First-principles data

Within PBEsol, the (11-22) face of hexagonal zirconium monoxide (P-62m) is found to have a surface energy of 1.80 J/m².
Within r²SCAN, the (211) surface of Zn16Be16OTe31 (Imm2) is found to have a surface energy of 0.45 J/m².